At the DD-PBE0 + transition-state theory with r²SCAN prefactors level, oxygen vacancy (V_O) in amorphous gallium zinc oxide with Ga:Zn = 2:1 (168-atom sample no. 5) (remark: a learned potential made the glass; not checked against measurements; a lower path may be missing) shows a log10 of the defect's diffusivity in cm²/s (charge +2, at 100 °C) of -22.3, a log10 of the defect's diffusivity in cm²/s (charge +2, at 200 °C) of -18.1, a log10 of the defect's diffusivity in cm²/s (charge +2, at 300 °C) of -15.4 and a log10 of the defect's diffusivity in cm²/s (charge +2, at 400 °C) of -13.6. According to r²SCAN ΔSCF, an O atom (of a hydroxyl; neighbours Zn at 1.93 Å (which has 4 O), Zn at 2.20 Å (4 O), In at 2.37 Å (3 O); H at 0.994 Å; 0.99 Å from the defect) at interstitial H (charge -1; as a hydroxyl; nearest metals Zn at 2.5 Å, Zn at 2.5 Å, In at 2.6 Å, In at 2.9 Å and In at 3.0 Å) in amorphous InGaZnO_x (In/Ga/Zn molar ratio 4/2/3) (remark: a learned potential made the glass; it may ionize in a larger cell; metals trap two of the electrons, and in HSE06 such forms are almost never as stable as charge +1; without the cell's charged background, about 0.2 eV higher per unit of positive charge) has a core-level O 1s binding-energy shift (relative to its element's mean in the defect-free film) of 1.04 eV. According to r²SCAN+rVV10, vacancy-compensated Yb-doped Pca2₁ ZrO2, Yb on 6.25% of cation sites and vacancies on 1.56% of O sites (stress-free, one quasi-random Zr30Yb2O63 cell) (remark: not checked against measurements) has a Hill bulk modulus of 209 GPa and a Hill shear modulus of 101 GPa. At the r²SCAN+rVV10 level, the P21/c monoclinic phase of HfO2 with Ca dopants on 6.25% of cation sites and Mo co-dopants on 6.25% (stress-free, one quasi-random Hf28Ca2Mo2O64 cell) shows an effective coordination number of Ca of 6.6, a mean bond length of Ca of 2.277 Å, an effective coordination number of Hf of 6.6, a mean bond length of Hf of 2.123 Å, an effective coordination number of Mo of 6.1 and a mean bond length of Mo of 1.961 Å. According to RPBE on r²SCAN geometries, aluminum substituting for carbon in MoC (P-6m2) (rich limits set by the pure elements or spontaneous vacancies, ignoring other compounds) (remark: not checked against measurements) has a solution energy (Mo-rich, Al from bulk Al) of 4.82 eV and a solution energy (C-rich, Al from bulk Al) of 5.19 eV. At the PBEsol level, a 3-atom Ru cluster on θ-TaN(0001), with a full layer of NH in the places of the next N (lowest heaped or upright form) (remark: an idealized termination) shows a shortest Ru-Ru distance within the cluster of 2.29 Å, a shortest distance to a surface N atom of 2.02 Å, a net Bader charge on the cluster of 0.56 e, a net Hirshfeld spin moment on the cluster of 0.9 μB and an adhesion energy against the free cluster frozen in this shape (positive if bound) of 4.43 eV. According to PBEsol, the 180° (110) domain wall of tetragonal BaTiO3 (with a and b clamped to SrTiO3) (remark: the same calculation in r2SCAN+rVV10 missed its lab check) has a wall width 2ξ of a tanh profile of 3.1 Å. At the one-shot HSE06 on r²SCAN+rVV10 orbitals and geometries level, a free-standing (-101) film of 8 cation layers cut from monoclinic (P21/c) ZrO2 (with 5 H2O taken up on each face per 35 Å² cell) (remark: the same calculation in r2SCAN+rVV10 missed its lab check) shows a surface energy (mean of both faces, relative to the crystal and free H2O at 0 K) of -0.60 J/m² and an energy change from the bare film (per H2O taken up, negative if favorable) of -0.869 eV. According to PBE0-D3(BJ)//ωB97X-D3(BJ), the gas-phase dissociative electron attachment e⁻ + Sb(SiMe3)2 → Sb(SiMe3)⁻ + SiMe3 (remark: not checked against measurements) has a thermochemical threshold energy at 0 K of 1.07 eV. At the HSE06 on r²SCAN geometries level, an In atom (bonded to 6 O; 2.51 Å from the defect) at interstitial H (charge -1; as H on metal; nearest metals In at 1.8 Å, In at 2.0 Å, In at 2.5 Å, In at 3.3 Å and In at 3.7 Å) in In2O3 (amorphous) (remark: such values missed their lab check, which had only other elements; a learned potential made the glass; usually not the lowest form at this charge; the sign means little, as η is near 1) shows a quadrupole coupling C_Q of ¹¹⁵In of -213 MHz. According to HISS, a stack of pseudomorphic Ge on Si0.25Ge0.75(001) (interface 2) (remark: the same calculation in HSE06 missed its lab check) has a valence band offset (VBM of Ge less that of Si0.25Ge0.75) of 0.24 eV. At the r²SCAN-D4//ωB97X-D3(BJ) level, gaseous WCl5(PMe3)⁻ (triplet, anion of: pentachloro(trimethylphosphine)tungsten) (remark: the singlet is spin-contaminated, so the true gap is probably about twice this) shows an electronic energy of the singlet relative to the triplet of 0.29 eV.